First-principles data

first intermediate, In-As oxidation of In(OH)2(H2O)-AsH2 (InAs cluster) by H2O2, aq. (1 further explicit water, etchant at 1 mol/L, multistep oxidation; at this point: with the bond whole and no new group other than water on the metal after the oxidant has split) was studied in ωB97M-V/SMD//B3LYP-D4, where its In-As Wiberg bond order (bond to the leaving group) equals 0.57, its intrinsic atomic orbital charge on the central In equals 1.48 e and its intrinsic atomic orbital charge on the leaving As equals 0.78 e.